{"formula": "RuO2", "sg": "P42/mnm", "xc": "GGA-PBE", "DOS near EF (about ±0.4 eV) [states/eV per atom]": 0.637}
{"formula": "NbW", "sg": "P21/m", "case": "(001) surface, 21.2 Å film", "xc": "GGA-PBE", "mean nearest-neighbor separation [Å]": 2.735, "separation of the film's two opposite outermost atomic planes [Å]": 19.59, "shortest interatomic contact [Å]": 2.602}
{"formula": "Mg3CdPb2O8", "sg": "R-3m", "xc": "LDA", "E_mix (ref. Cd2PbO4 and Mg2PbO4, both Fd-3m) [meV/atom]": 25.82}
{"formula": "Ti3C2Si MAX phase", "case": "N-on-C substitution, with 25% nitrogen", "xc": "LDA", "DOS near EF (about ±0.4 eV) [states/eV per atom]": 0.352}
{"formula": "VNbC2", "sg": "R-3m", "case": "(10-10) surface, 4.4 Å film", "xc": "GGA-PBE", "mean nearest-neighbor separation [Å]": 2.008, "separation of the film's two opposite outermost atomic planes [Å]": 3.863, "shortest interatomic contact [Å]": 1.879}
{"formula": "Al6NbTi", "sg": "Cmmm", "case": "Sn-on-Al substitution (site 2 of 3), with 2.78% tin", "xc": "GGA-PBE", "lattice constant a [Å]": 5.464, "b lattice parameter [Å]": 8.655, "c-axis length [Å]": 5.457, "⟨d⟩ from the doped site to its 12 NNs [Å]": 2.902, "lattice volume change on a per-atom basis [%]": 0.863}
{"formula": "Zr2Hf5N7", "sg": "C2/m", "xc": "MACE-MPA-0 (machine-learned potential)", "VRH shear modulus G [GPa]": 128.8, "aggregate Young's modulus Y (VRH) [GPa]": 332.9, "ν (Hill average)": 0.293}
{"formula": "PbMgS2(010) surface", "sg": "Pmmn", "case": "8.5 Å thick", "xc": "r²SCAN", "CBM depth below vacuum [eV]": 3.05}
{"formula": "GeS2(10-10) surface", "sg": "P3221", "case": "11.5 Å thick", "xc": "HSE", "ionization energy [eV]": 6.86}
{"formula": "GaInN2", "sg": "Cm", "xc": "GFN1-xTB (tight binding)", "E_mix (ref. InN and GaN, both P63mc) [meV/atom]": -76.05}
{"formula": "hexagonal GaTe", "sg": "P63/mmc", "case": "sheet, 4 layers", "xc": "PBE+D3(BJ)", "mean nearest-neighbor separation [Å]": 2.561, "geometric thickness (center to center of the outermost atoms) [Å]": 30.13, "mean interlayer spacing ⟨d⟩ [Å]": 8.373}
{"formula": "Ag3CdMg2", "sg": "P-3m1", "xc": "PET-MAD-S 1.6 (machine-learned potential)", "VRH shear modulus G [GPa]": 26.30, "aggregate Young's modulus Y (VRH) [GPa]": 70.03, "highest Γ-point phonon frequency of the simulation cell [cm^-1]": 224.6, "E_mix (ref. MgAg and CdAg, both Pm-3m) [meV/atom]": -1.823, "ν (Hill average)": 0.331, "longitudinal wave velocity of the polycrystalline aggregate [km s⁻¹]": 3.761}
{"formula": "Ag10SbPS8", "sg": "Cm", "xc": "SCAN", "remark": "doubtful: it includes the strain energy of another functional's geometry", "ΔEf [eV per atom]": -0.14}
{"formula": "GaInSe2", "sg": "R3m", "case": "atomically thin sheet, 2 layers thick", "xc": "r²SCAN+rVV10", "remark": "doubtful", "ionization energy [eV]": 5.62}
{"formula": "Fe2KAs2(101) surface", "sg": "I4/mmm", "case": "3.6 Å thick", "xc": "LDA", "remark": "doubtful: it includes the strain energy of another functional's geometry", "surface energy [J m-2]": 1.15}
{"formula": "rock-salt MgO(001) surface", "case": "8.4 Å thick", "xc": "WC", "remark": "doubtful: it includes the strain energy of another functional's geometry", "surface energy [J m-2]": 0.98, "observed": "surface energy 1.2 J/m² ((001) face, extrapolated to 0 K)"}
{"formula": "Na3ClI2", "sg": "P-3m1", "case": "(11-20) surface, 8.8 Å film", "xc": "PET-MAD-S 1.6 (machine-learned potential)", "surface energy [J m-2]": 0.24}
{"formula": "Nb3AsP2", "sg": "Imm2", "xc": "GGA-PBE", "lattice constant a [Å]": 3.401, "b lattice parameter [Å]": 10.13, "c-axis length [Å]": 11.54, "mass density [g cm⁻³]": 6.941, "mean nearest-neighbor separation [Å]": 2.549, "shortest interatomic contact [Å]": 2.519}
{"formula": "SnK2Te3(001) surface", "sg": "Cmce", "case": "4.4 Å thick", "xc": "AM05", "calculated minimum direct band gap [eV]": 1.442}
{"formula": "SnZrSiGeO8", "sg": "Pmmm", "xc": "rigid-ion Morse (force field)", "cell volume per atom [A^3/atom]": 10.7}
{"formula": "NiAs-type SnIr(10-10) surface", "case": "6.9 Å thick", "xc": "GGA-PBEsol", "vacuum work function [eV]": 4.48}
{"formula": "Mo2WTaSe8", "sg": "P3m1", "case": "Sb-on-Se substitution (site 5 of 8), 1 out of 24", "xc": "PBE+D3(BJ)", "DOS near EF (about ±0.4 eV) [states/eV per atom]": 0.220}
{"formula": "CuPt-ordered GaInAs2(11-20) surface", "sg": "R3m", "case": "10.4 Å thick", "xc": "GGA-PBEsol", "ionization energy [eV]": 4.90}
{"formula": "CuPdGe4", "sg": "R-3m", "xc": "optB86b-vdW", "remark": "doubtful: it includes the strain energy of another functional's geometry", "ΔEf [eV per atom]": -0.07}
{"formula": "Mo3W(010) surface", "sg": "Cmmm", "case": "4.5 Å thick", "xc": "GGA-PBE", "surface energy [J m-2]": 2.80}
{"formula": "Ca2AsP5", "sg": "Cm", "xc": "TPSS", "remark": "doubtful: it includes the strain energy of another functional's geometry", "E_mix (ref. CaAs3 and CaP3, both C2/m) [meV/atom]": 21.42}
{"formula": "CdZnSSe", "sg": "R3m", "case": "neutral Zn vacancy, 28-atom cell, from the pure elements", "xc": "revPBE", "remark": "doubtful: it includes the strain energy of another functional's geometry", "defect formation enthalpy ΔHf [eV]": 3.39}
{"formula": "MoCrN2(10-10) surface", "sg": "P63/mmc", "case": "12.0 Å thick", "xc": "PET-OMat-S (machine-learned potential)", "surface energy [J m-2]": 1.78}
{"formula": "Ni3Pd2Ir3Si4", "sg": "Pm", "xc": "SevenNet-0 (machine-learned potential)", "cell volume per atom [A^3/atom]": 13.2}
{"formula": "ZnSb2(001) surface", "sg": "Pa-3", "case": "13.1 Å thick", "xc": "LDA", "vacuum work function [eV]": 4.79}
{"formula": "ReMoS4", "sg": "Pm", "case": "atomically thin sheet, layer number N = 1", "xc": "r²SCAN+D3(BJ)-ATM", "cleavage energy Ecl [J m-2]": 0.34}
{"formula": "rutile MoO2", "sg": "P42/mnm", "case": "In-on-Mo substitution, 1 out of 8", "xc": "GGA-PBE", "lattice constant a [Å]": 4.709, "c-axis length [Å]": 3.193, "⟨d⟩ from the doped site to its 6 NNs [Å]": 2.185, "lattice volume change on a per-atom basis [%]": 1.470}